## V5Ba5O14 (P-3m1, no. 164)
r2SCAN+U results
formation energy from the elements: -2.9 eV/atom

## MnCsF4 (P4/mbm, no. 127)
r2SCAN+U+rVV10 results
formation energy from the elements: -3.0 eV/atom

## Mo2TaB2 (P4/mbm, no. 127)
PBE results
formation energy from the elements: -0.5 eV/atom

## NaCoF3 (Cmcm)
r2SCAN+U results
formation energy from the elements: -2.6 eV/atom

## VNa3S4 (I-43m, no. 217)
PBE results
formation energy from the elements: -1.0 eV/atom

## EuCO3 (R-3c, no. 167)
r2SCAN results
formation energy from the elements: -2.3 eV/atom

## MgLi4Se3 (Imm2, no. 44)
HSE06 results
formation energy from the elements: -1.4 eV/atom

## Tl2CaO2 (R-3m)
r2SCAN results
formation energy from the elements: -1.7 eV/atom